Compound  Symmetry  Case  Method  Remark  Result
2H-WSe2  -  biaxially strained by +1.5% in the (0001) plane  GFN1-xTB (tight binding)  -  ΔE vs. the undeformed cell 5.209 meV/atom; average of the two in-plane principal stresses (tension taken as positive) 2.891 GPa
Ga3AlN4  Amm2  +1% uniaxial strain along [010]  MACE-MPA-0 (machine-learned potential)  -  ΔE vs. the undeformed cell 0.905 meV/atom; uniaxial stress (tension positive) 2.530 GPa
ordered Pb3P0.5As1.5  R-3m, No. 166  biaxially strained by +0.5% in the (0001) plane  LAK  doubtful: it includes the strain energy of another functional's geometry  ΔE vs. the undeformed cell -2.332 meV/atom
ordered AlP0.2As0.6Sb0.2  Imm2, No. 44  (001) plane strained biaxially by +2.4%, remaining dimensions unchanged  GFN1-xTB (tight binding)  -  ΔE vs. the undeformed cell 11.10 meV/atom; average of the two in-plane principal stresses (tension taken as positive) 3.091 GPa
BaAuInAs2  P3m1  +3% uniaxial strain along [0001]  optB88-vdW  -  ΔE vs. the undeformed cell 4.674 meV/atom; uniaxial stress (tension positive) 1.715 GPa
CdCl2  R-3m  +1.5% shear strain between [0001] and [1-100]  MACE-MPA-0+D3(BJ) (machine-learned potential)  -  ΔE vs. the undeformed cell 0.075 meV/atom; shearing stress 0.065 GPa
hcp Cu  P63/mmc  -2.4% biaxial strain in the (11-20) plane  WC  doubtful  ΔE vs. the undeformed cell 10.46 meV/atom
tetragonal BaTiO3  P4mm, No. 99  uniaxial ε_[100] = +2%, ε⊥ = 0  DFT-PBEsol  -  ΔE vs. the undeformed cell 4.507 meV/atom; uniaxial stress (tension positive) 5.517 GPa